DFT results

Formula  Symmetry  Functional  Result
Sc3RhPdGa3Ge  P-6, hexagonal  r²SCAN  interband contribution to ε_2 at 0.5 eV 29; interband contribution to ε_2 at 0.75 eV 32; interband contribution to ε_2 at 1 eV 31; interband contribution to ε_2 at 1.25 eV 21; interband contribution to ε_2 at 1.5 eV 29; interband contribution to ε_2 at 2 eV 23
Gd2Pt  Pnma, orthorhombic  r²SCAN  interband contribution to ε_2 at 0.5 eV 45; interband contribution to ε_2 at 0.75 eV 32; interband contribution to ε_2 at 1 eV 25; interband contribution to ε_2 at 1.25 eV 25; interband contribution to ε_2 at 1.5 eV 24; interband contribution to ε_2 at 2 eV 15
Y3Au4Ge2Si2  Immm, orthorhombic  r²SCAN  interband contribution to ε_2 at 0.5 eV 44; interband contribution to ε_2 at 0.75 eV 19; interband contribution to ε_2 at 1 eV 23; interband contribution to ε_2 at 1.25 eV 18; interband contribution to ε_2 at 1.5 eV 22; interband contribution to ε_2 at 2 eV 21
Y2Pt2Ga3  C2/m, monoclinic  r²SCAN  interband contribution to ε_2 at 3 eV 9.6; interband contribution to ε_2 at 5 eV 8.5